- Ti2Ru (Cmcm, #63): HSE06 mean density of states in a window of roughly ±0.4 eV centred on E_F 0.538 states/eV per atom
- TaCo2 (Fd-3m, #227): mBEEF mean density of states in a window of roughly ±0.4 eV centred on E_F 0.937 states/eV per atom, spin polarization P close to the Fermi level 14.86 %, maximum site-projected spin moment 1.312 Bohr magnetons
- FeN4 (P-1): r²SCAN+rVV10 mean density of states in a window of roughly ±0.4 eV centred on E_F 0.233 states/eV per atom, maximum site-projected spin moment 0.002 Bohr magnetons
- LaPtAs (P63/mmc, #194), substitutional silver impurity at the platinum site, 1 in every 8 substituted: AM05 mean density of states in a window of roughly ±0.4 eV centred on E_F 0.490 states/eV per atom
- SrAl (Cmcm, #63): r²SCAN mean density of states in a window of roughly ±0.4 eV centred on E_F 0.704 states/eV per atom
- LiSr3IrO6 (R-3c, #167), substitutional lanthanum impurity at the strontium site, 1 in every 12 substituted: r²SCAN (remark: doubtful: the cells may differ in a second way, such as a distortion that only some of them made, so their differences needn't come from the stated change) mean density of states in a window of roughly ±0.4 eV centred on E_F 0.259 states/eV per atom, spin polarization P close to the Fermi level -88.22 %
- SrAuSi (P-6m2, #187): PBEsol+SOC (remark: doubtful) mean density of states in a window of roughly ±0.4 eV centred on E_F 0.525 states/eV per atom
- Hf3S4Te2 (C2/m, #12), substitutional bismuth impurity at the hafnium site (5-fold site), 1 in every 9 substituted: rVV10 (remark: doubtful: the average over energy may be far from the value at the Fermi level itself, and can even change the other way) mean density of states in a window of roughly ±0.4 eV centred on E_F 0.146 states/eV per atom
- BaSr2Cu (R3m, #160), substitutional sodium impurity at the strontium site (site 1 of 2), 1 in every 14 substituted: PBEsol mean density of states in a window of roughly ±0.4 eV centred on E_F 1.014 states/eV per atom
- AuSb2S2 (P-1, #2), substitutional cadmium impurity at the gold site, 1 in every 6 substituted: r²SCAN+rVV10 mean density of states in a window of roughly ±0.4 eV centred on E_F 0.189 states/eV per atom
- VPd9Zn2 (P4/mmm), neutral V-on-Zn antisite, 48-atom cell: r²SCAN mean density of states in a window of roughly ±0.4 eV centred on E_F 0.788 states/eV per atom
- Co5Pt3Ni6 (P3m1), Al substituting for Ni (site 5 of 6), 4.17% Al: r²SCAN+rVV10 mean density of states in a window of roughly ±0.4 eV centred on E_F 0.982 states/eV per atom, spin polarization P close to the Fermi level -68.04 %, cell spin magnetic moment 58.47 Bohr magnetons, maximum site-projected spin moment 2.114 Bohr magnetons
- Ru4IrNiAl4 (P4mm), neutral Ru vacancy (site 1 of 4), 40-atom cell: HSE03 mean density of states in a window of roughly ±0.4 eV centred on E_F 0.558 states/eV per atom
- Zr2Fe2In (P4/mbm): HSE06 (remark: doubtful: the cells may be in different spin or electronic states, so their differences needn't come from the stated change) mean density of states in a window of roughly ±0.4 eV centred on E_F 0.553 states/eV per atom, spin polarization P close to the Fermi level -5.36 %, maximum site-projected spin moment 2.752 Bohr magnetons
- Ca2Pt3AgGe4 (P-4m2, #115), neutral platinum-on-germanium antisite (site 1 of 3), 30 atoms per supercell: r²SCAN+SOC mean density of states in a window of roughly ±0.4 eV centred on E_F 0.448 states/eV per atom
- Sr2HfAlO6 (Fm-3m): r²SCAN+D3(BJ)+SOC mean density of states in a window of roughly ±0.4 eV centred on E_F 0.505 states/eV per atom
- LaIr3Ni2 (P6/mmm, #191), substitutional iron impurity at the nickel site, 1 in every 12 substituted: PBEsol mean density of states in a window of roughly ±0.4 eV centred on E_F 0.949 states/eV per atom, spin polarization P close to the Fermi level -3.34 %, cell spin magnetic moment 2.239 Bohr magnetons, maximum site-projected spin moment 2.354 Bohr magnetons
- TaNb2ReS8 (Imm2, #44), neutral rhenium-on-sulfur antisite (site 2 of 4), 24 atoms per supercell: r²SCAN mean density of states in a window of roughly ±0.4 eV centred on E_F 0.314 states/eV per atom
- Sr3NiAg (P-1, #2), neutral nickel monovacancy, 30 atoms per supercell: HSE06 mean density of states in a window of roughly ±0.4 eV centred on E_F 0.665 states/eV per atom
- L12 MnPt3 (Pm-3m), Ir substituting for Pt, 1 in 24: PBEsol mean density of states in a window of roughly ±0.4 eV centred on E_F 0.859 states/eV per atom, spin polarization P close to the Fermi level 39.62 %, maximum site-projected spin moment 3.773 Bohr magnetons
- Fe3Ge (Fm-3m), Co substituting for Ge, 1 in 8: optB88-vdW mean density of states in a window of roughly ±0.4 eV centred on E_F 0.913 states/eV per atom, spin polarization P close to the Fermi level -20.19 %, cell spin magnetic moment 48.63 Bohr magnetons, maximum site-projected spin moment 2.505 Bohr magnetons
- MnCo5Al4 (P4/mmm, #123): r²SCAN+rVV10 mean density of states in a window of roughly ±0.4 eV centred on E_F 0.400 states/eV per atom, spin polarization P close to the Fermi level 28.79 %, maximum site-projected spin moment 3.189 Bohr magnetons
- AuAgSn4 (C2/m), Ga substituting for Sn, 1 in 16: PBEsol mean density of states in a window of roughly ±0.4 eV centred on E_F 0.441 states/eV per atom
- CuGa5O8 (F-43m, #216), neutral oxygen monovacancy (next to 1 Cu and 3 Ga), 28 atoms per supercell: PBEsol mean density of states in a window of roughly ±0.4 eV centred on E_F 0.239 states/eV per atom, cell spin magnetic moment 0.000 Bohr magnetons, maximum site-projected spin moment 0.000 Bohr magnetons
- Ti2GaC MAX phase, substitutional cobalt impurity at the gallium site, 1 in every 8 substituted: HISS mean density of states in a window of roughly ±0.4 eV centred on E_F 0.290 states/eV per atom, spin polarization P close to the Fermi level 4.29 %, cell spin magnetic moment 2.718 Bohr magnetons, maximum site-projected spin moment 2.596 Bohr magnetons
- Ca2AlO4 (I4/mmm), neutral Ca interstitial, 35-atom cell: r²SCAN mean density of states in a window of roughly ±0.4 eV centred on E_F 0.608 states/eV per atom
- Mo3VSe4Te4 (P1, #1), neutral tellurium monovacancy (site 3 of 4), 24 atoms per supercell: r²SCAN+rVV10 mean density of states in a window of roughly ±0.4 eV centred on E_F 0.330 states/eV per atom, spin polarization P close to the Fermi level -14.51 %, cell spin magnetic moment 1.466 Bohr magnetons, maximum site-projected spin moment 0.959 Bohr magnetons
- Sr3Ca5 (Cmmm), Na substituting for Ca (site 2 of 3), 1 in 20: HSE06 mean density of states in a window of roughly ±0.4 eV centred on E_F 0.933 states/eV per atom
- Ta3NbW8 (P3m1): PBEsol mean density of states in a window of roughly ±0.4 eV centred on E_F 0.485 states/eV per atom
- MgLa2Y (I-4m2, #119): r²SCAN mean density of states in a window of roughly ±0.4 eV centred on E_F 1.431 states/eV per atom
- HfTa3C2 (P-3m1, #164), substitutional zirconium impurity at the hafnium site, 1 in every 6 substituted: HSE06 mean density of states in a window of roughly ±0.4 eV centred on E_F 0.341 states/eV per atom
- La5Pb3Sb (P63/mcm, #193), neutral lanthanum monovacancy (7-fold site), 36 atoms per supercell: HSE06 mean density of states in a window of roughly ±0.4 eV centred on E_F 0.525 states/eV per atom